DFT results

At the r2SCAN level, the La-Ir-Pd-Ga compound LaIr5Pd2Ga9 (I4mm, tetragonal) shows a formation energy of -0.55 eV/atom. At the r²SCAN+rVV10 level, UO2(SeO3) (P21/m, monoclinic) shows a formation energy of -2.23 eV/atom. Experiment gives it a formation enthalpy of -1522 kJ/mol (298.15 K). At the r2SCAN level, CsHoCdTe3 (Cmcm) shows a formation energy of -1.30 eV/atom. According to r²SCAN+rVV10, ZrHSe (P-6m2, hexagonal) has a formation energy of -1.04 eV/atom. According to rev-vdW-DF2, NbSiAs (P4/nmm, tetragonal) has a formation energy of -0.61 eV/atom. At the r²SCAN+rVV10 level, potassium thorium selenide (KTh2Se6) (I4/mmm, tetragonal) shows a formation energy of -1.53 eV/atom. At the r2SCAN level, calcium zinc germanide (CaZnGe) (P-6m2, hexagonal) shows a formation energy of -0.60 eV/atom. According to HSE06, lithium silver oxide (LiAg3O2) (Ibam, orthorhombic) has a formation energy of -0.54 eV/atom. At the r2SCAN level, the Cs-Tl compound CsTl7 (R-3m, rhombohedral) shows a formation energy of -0.02 eV/atom. According to HSE06+D3, lanthanum magnesium iodide (LaMg2I7) (Cmcm, orthorhombic) has a formation energy of -1.41 eV/atom. According to r²SCAN+rVV10, molybdenum oxide (MoO3) (C2, monoclinic) has a formation energy of -2.08 eV/atom. In experiments on MoO3 (molybdite, Pnma), the formation enthalpy is -745.2 kJ/mol (298 K). At the r²SCAN+rVV10 level, rubidium zirconium sulfide (RbZr4S8) (I4/m, tetragonal) shows a formation energy of -1.80 eV/atom. According to r2SCAN, normal spinel MgIn2S4 has a formation energy of -1.05 eV/atom. According to r²SCAN+rVV10, RbLiCl2 (Cmcm) has a formation energy of -2.21 eV/atom. At the r2SCAN level, lanthanum rhodium platinum phosphide (La2RhPtP2) (P-6m2, hexagonal) shows a formation energy of -1.45 eV/atom. According to PBEsol, the Lu-Ni-Ru compound Lu2NiRu (Fm-3m, cubic) has a formation energy of -0.44 eV/atom.